Calculated properties

the gas-phase ion-pair formation e⁻ + tBuCOOH → tBu⁺ + HOCO⁻ + e⁻ (parent molecule: pivalic acid) was studied in PBE0-D3(BJ)//ωB97X-D3(BJ) (remark: not checked against measurements), where its thermochemical threshold energy at 0 K equals 9.10 eV.

the gas-phase reaction Mo(cyclo[CH2CHCHCHCHCHCH])(CO)2 + SiH3NHSiH3 → MoH(cyclo[CH2CHCHCHCHCHCH])(N(SiH3)2)(CO)2 (second reactant: a molecular model of an imide bridge; surface modeled: silicon nitride) was studied in transition-state theory with Eckart tunneling on PBE0-D3(BJ)//ωB97X-D3(BJ) (remark: not checked against measurements), where its log10 of the rate constant in cm³ molecule⁻¹ s⁻¹ (100 °C, high-pressure limit) equals -15.3, its log10 of the rate constant in cm³ molecule⁻¹ s⁻¹ (200 °C, high-pressure limit) equals -15.4, its log10 of the rate constant in cm³ molecule⁻¹ s⁻¹ (300 °C, high-pressure limit) equals -15.5 and its log10 of the rate constant in cm³ molecule⁻¹ s⁻¹ (400 °C, high-pressure limit) equals -15.5.

Within rev-vdW-DF2, CH3N(CH3)CH2CH2NCH2 adsorbed on Ni/Si-terminated NiSi(111) (remark: this method missed its lab check on binding energies) is found to have a harmonic free energy of adsorption at 10 Pa (200 °C) of -1.13 eV, a harmonic free energy of adsorption at 10 Pa (300 °C) of -0.80 eV and a harmonic free energy of adsorption at 10 Pa (400 °C) of -0.47 eV.

Within rev-vdW-DF2, the reaction SiH2N(C(CH3)(NCH(CH3)2))(CH(CH3)2)* → iPr-amd* + SiH2* on Co/Si-terminated CoSi2(110) (iPr-amd: N,N'-diisopropylacetamidinate) (remark: not checked against measurements) is found to have a reaction energy (each species adsorbed separately) of -0.19 eV.

the aqueous conversion of [Ag(C3H2O4)(H2O)2]⁻ (roughly seesaw, singlet, ligand bound by 2 carboxyl O) to [Ag(C3H2O4)(H2O)]⁻ (trigonal planar, singlet, ligand bound by 2 carboxyl O) (balanced by liquid water; ligand, in any protonation state: malonate) was studied in ωB97M-V/SMD//B3LYP-D4 with no outer waters (remark: not checked against measurements), where its standard Gibbs energy change at 25 °C equals -4.0 kJ/mol.

the ligand exchange [CrO2(OH)2] + Cl⁻ + H⁺ ⇌ [CrO2Cl(OH)] + H2O in water was studied in PBE0-D3(BJ)/SMD//B3LYP-D4 with no outer waters and a literature proton hydration energy (remark: not checked against measurements, and ωB97M-V/SMD's mean absolute error on binding constants is 8.1 log units), where its log10 of the equilibrium constant at 25 °C equals 4.8.

Within DFT (PBEsol), Ge-doped antipolar orthorhombic Pbca ZrO2 with 6.25% of the cation sites occupied by Ge (ε_xx = ε_yy = +1% referred to the polar phase's (001) plane, this phase's own lowest-energy orientation, one SQS realization, Zr30Ge2O64) (remark: not checked against measurements) is found to have an energy relative to the polar Pca21 film of 24.8 meV per formula unit.

Within r²SCAN+rVV10, the ligand transfer F* + SiHCl(CH3)2 → Cl* + SiHF(CH3)2, which hands Cl to a top Ga atom (originally bonded to 3 F and 2 O) on fluorinated β-Ga2O3(010), with 11.6 F per nm² (1.37 nm² cell) (remark: the ligand ends on another atom; the surface is metastable, as it has a lower form) is found to have a Cl-Ga distance in the product between the atoms that were meant to bond of 3.57 Å.